DFT results

- A15 V3Sn (Pm-3n), Mo substituting for V, 1 in 24: GGA-PBEsol density of states within about 0.4 eV of the Fermi level 1.317 states/eV per atom
- Ag6 Al6 La2 Y1 (Fmmm, no. 69): r2SCAN+D3(BJ)-ATM density of states within about 0.4 eV of the Fermi level 0.501 states/eV per atom
- NbSn3S8 (C2/m): r2SCAN+D3(BJ) density of states within about 0.4 eV of the Fermi level 0.206 states/eV per atom
- Ag1 Cl6 Cu1 Tl2 (I4/mmm, no. 139): rMS-RPBEl density of states within about 0.4 eV of the Fermi level 0.239 states/eV per atom
- Hf2IrGa3 (R-3m): HSE06 hybrid DFT density of states within about 0.4 eV of the Fermi level 0.407 states/eV per atom
- Ti7C3N4 (R-3m), B substituting for N (site 2 of 2), 25% B: rVV10 density of states within about 0.4 eV of the Fermi level 0.354 states/eV per atom
- Fe2 La1 Si1 (R3m, no. 160), neutral antisite Si on the Fe sublattice (site 1 of 2), 32-atom cell: r2SCAN+rVV10 density of states within about 0.4 eV of the Fermi level 0.720 states/eV per atom, spin polarisation near the Fermi level -25.59 %, largest spin moment on one atom 2.567 μB
- InMnTiS3 (Cmcm), neutral S-on-Ti antisite, 36-atom cell: GGA-PBEsol (remark: not the ground state) density of states within about 0.4 eV of the Fermi level 0.572 states/eV per atom, spin polarisation near the Fermi level -26.21 %, net spin moment of the cell 15.77 μB, largest spin moment on one atom 2.647 μB
- C1 N1 Nb1 Ti1 (P-6m2, no. 187), C-site P (next to 5 Nb), 8.33% P: HSE06 hybrid DFT density of states within about 0.4 eV of the Fermi level 0.395 states/eV per atom
- Ni3Cu (Imm2), neutral Ni vacancy (next to 4 Cu and 8 Ni), 36-atom cell: r2SCAN meta-GGA density of states within about 0.4 eV of the Fermi level 1.082 states/eV per atom, spin polarisation near the Fermi level -69.11 %, net spin moment of the cell 16.13 μB, largest spin moment on one atom 0.698 μB
- Ni2 Zr5 (P-1, no. 2), neutral antisite Ni on the Zr sublattice (site 3 of 3), 28-atom cell: HSE06 hybrid DFT density of states within about 0.4 eV of the Fermi level 0.770 states/eV per atom
- Al5 Ru6 Ta1 (C2/m, no. 12): HSEsol density of states within about 0.4 eV of the Fermi level 0.473 states/eV per atom